r2SCAN+rVV10 gives InSb2S4I [C2/m] a rigidity modulus of 21 GPa and an E of 51 GPa. r2SCAN+rVV10 predicts that the (11-20) rhombohedral Nd(HCO<sub>2</sub>)<sub>3</sub> surface [R3m, No. 160] (remark: 4f levels left out) has a semilocal electron affinity χ = E<sub>vac</sub> − E<sub>C</sub> of 2.27 eV and a semilocal ionization energy of 6.94 eV. DFT-r2SCAN predicts that HfTa5C4 [C2/m] has an elongation of the equilibrium morphology of 1.08, an equilibrium crystal shape (ECS) flatness of 1.02, a surface area fraction of the dominant form on the equilibrium crystal shape of 56 %, a Wulff-averaged surface energy of 2.48 J/m², a ΔE<sub>f</sub> (5 nm particle) of -0.404 eV per atom and a particle sphericity from the Wulff construction of 0.87. DFT-r2SCAN predicts that the (110) tetragonal Zr<sub>4</sub>CoPd surface [P4/mcc, No. 124] (spin-unpolarized) has a work function φ of 3.25 eV. DFT-r2SCAN gives orthorhombic TiPdGe [Pnma, No. 62] a computed bandgap energy of 0.00 eV. r2SCAN+rVV10, without spin-orbit coupling, at 300 K predicts that monoclinic BiSc<sub>3</sub>S<sub>6</sub> [P2<sub>1</sub>/m, No. 11] has an electron effective mass for density of states calculations of 1.77 mₑ and a m*<sub>DOS</sub>,h of 1.46 mₑ. DFT-r2SCAN predicts that the (113) orthorhombic Y<sub>2</sub>Ge<sub>5</sub> surface [Pmmn, No. 59] has a surface energy per unit area of 0.93 J/m². DFT-r2SCAN predicts that the (110) cubic Mn<sub>2</sub>In<sub>2</sub>O<sub>7</sub> surface [Fd-3m, No. 227] (on: cation) (remark: with the H2O split) has an adsorption energy E<sub>ads</sub> of H<sub>2</sub>O on a surface metal or metalloid cation of -2.57 eV and an adsorption energy difference (H<sub>2</sub>O minus NH<sub>3</sub>) at a metal or metalloid cation site of -1.57 eV. r2SCAN (on a learned potential's structures, which DFT didn't relax again where its forces were small, with any size correction from that potential's own relaxations) predicts that cubic pyrochlore Sc<sub>2</sub>Ge<sub>2</sub>O<sub>7</sub> has an O vacancy migration barrier along the lowest-energy path of 0.44 eV. DFT-r2SCAN gives hexagonal Ta<sub>4</sub>Al<sub>3</sub> [P6/mmm, No. 191] a cell volume per atom of 16.5 Å^3/atom. r2SCAN+rVV10 gives Ruddlesden–Popper Cs<sub>3</sub>Pb<sub>2</sub>Br<sub>7</sub> a total magnetic moment per atom of 0.00 μ_B/atom. DFT-r2SCAN predicts that the (112) tetragonal Nb<sub>3</sub>Si surface [I-4, No. 82] has a surface energy per unit area of 2.42 J/m².